Simulation summary

- MgO [Fm-3m]: r²SCAN+U, scaled to measurement Mn²⁺ luminescence energy from r2SCAN+U 1.67 eV
- Bi6WO12 [R-3], neutral V(Bi): r2SCAN meta-GGA net magnetic moment of the vacancy supercell relative to the pristine supercell 1 Bohr magnetons
- Bi7RhBr8 [P21/c], (100)-oriented surface: r²SCAN+rVV10 specific surface energy 0.22 J m-2
- LiPdSn4 [I4/mcm], (001)-oriented surface: r²SCAN+rVV10 WF 3.37 eV